{"formula": "V_N near the Al₂O₃/Al₀.₂₅Ga₀.₇₅N(0001) interface", "case": "in Al₀.₂₅Ga₀.₇₅N, 6.1 Å from interface 2 (Al₀.₂₅Ga₀.₇₅N (0001̄), N face, against Al₂O₃), 1 Al + 3 Ga neighbours", "xc": "HSE06", "remark": "one site in one model; this method missed its lab check", "isotropic HFCC (69Ga) of the atom with the largest spin population, charge state 0 [MHz]": 1345.3}
{"formula": "F on N's site with added H near the interface of Al2O3 on GaN(0001)", "case": "0.4 Å from the Al₂O₃/Ga-face GaN(0001) interface (interface 1), on the GaN side", "xc": "HSE06", "remark": "one site in one model; this method missed its lab check", "isotropic HFCC (69Ga) of the atom with the largest spin population, charge state 0 [MHz]": 2698.0}